| Compound | Symmetry | System | Functional | Remark | Result |
|---|---|---|---|---|---|
| Cu2NiO3 | #59 | - | PBEsol+SOC | not the ground state | electronic DOS in a window of about ±0.4 eV centered on the Fermi energy 0.492 states/eV per atom; largest single-site spin moment (m_max) 1.355 μ_B; highest atom-resolved orbital moment mL in absolute value 0.112 μ_B |
| AuAgIn | #156 | - | r2SCAN-L | doubtful | electronic DOS in a window of about ±0.4 eV centered on the Fermi energy 0.287 states/eV per atom |
| kotulskite (PdTe) | - | neutral Te-on-Pd antisite defect (TePd), supercell of 32 atoms | DFT (PBEsol) | - | electronic DOS in a window of about ±0.4 eV centered on the Fermi energy 0.505 states/eV per atom |
| YPd4Ga8 | #12 | neutral Ga vacancy (VGa) (14-fold site), supercell of 26 atoms | rMS-RPBEl | - | electronic DOS in a window of about ±0.4 eV centered on the Fermi energy 0.369 states/eV per atom |
| Sb3Se4 | #166 | substitutional P impurity at the Se site (PSe) (3-fold site), 1 in every 16 substituted | r2SCAN+D3(BJ) | - | electronic DOS in a window of about ±0.4 eV centered on the Fermi energy 0.354 states/eV per atom |
| In2GaTe3 | #164 | substitutional Sn impurity at the Ga site (SnGa), 1 in every 4 substituted | DFT (r2SCAN) | - | electronic DOS in a window of about ±0.4 eV centered on the Fermi energy 0.429 states/eV per atom |
| TiTaRu6 | P4/mmm | neutral C interstitial, 32-atom cell | AM05 | - | electronic DOS in a window of about ±0.4 eV centered on the Fermi energy 1.023 states/eV per atom |
| TiSi2NbC4 | #156 | - | DFT (r2SCAN) | - | electronic DOS in a window of about ±0.4 eV centered on the Fermi energy 0.259 states/eV per atom |
| Zr8C3N4 | #12 | neutral C-on-N antisite defect (CN) (site 2 of 3), supercell of 30 atoms | DFT (PBEsol) | - | electronic DOS in a window of about ±0.4 eV centered on the Fermi energy 0.258 states/eV per atom |
| 1T-TiS2 | - | substitutional Pb impurity at the Ti site (PbTi), 1 in every 9 substituted | rVV10 | - | electronic DOS in a window of about ±0.4 eV centered on the Fermi energy 0.277 states/eV per atom |
| Sc4FeRh3 | #139 | neutral Rh vacancy (VRh) (site 1 of 2), supercell of 32 atoms | r2SCAN+SOC | - | electronic DOS in a window of about ±0.4 eV centered on the Fermi energy 0.489 states/eV per atom |
| BaPtCu | P-6m2 | La substituting for Ba, 1 in 8 | hybrid DFT (HSE06) | - | electronic DOS in a window of about ±0.4 eV centered on the Fermi energy 0.294 states/eV per atom |
| SrPd2Zn | #12 | neutral Pd vacancy (VPd), supercell of 36 atoms | BEEF-vdW | - | electronic DOS in a window of about ±0.4 eV centered on the Fermi energy 0.349 states/eV per atom |
| Mg4LaCu | #189 | - | HSE03 | - | electronic DOS in a window of about ±0.4 eV centered on the Fermi energy 0.541 states/eV per atom |
| AuGeAs2 | #122 | substitutional Cu impurity at the Au site (CuAu), 1 in every 8 substituted | r2SCAN+SOC | - | electronic DOS in a window of about ±0.4 eV centered on the Fermi energy 0.406 states/eV per atom |
| ZrTiTa2Si8 | #38 | neutral interstitial H (H(i)), supercell of 36 atoms | DFT (PBEsol) | doubtful: it relaxed to a cell whose proportions differ from the given one's by over 8% | electronic DOS in a window of about ±0.4 eV centered on the Fermi energy 0.424 states/eV per atom |